{"formula": "PdPb4", "sg": "Ccce, no. 68", "xc": "PET-MAD-S 1.6 (machine-learned potential)", "Debye temperature from elastic wave velocities [K]": 114.2}
{"formula": "YSc2In3AlGaN8", "sg": "Cm, no. 8", "xc": "PET-OMAD-S (machine-learned potential)", "Debye temperature from elastic wave velocities [K]": 574.7}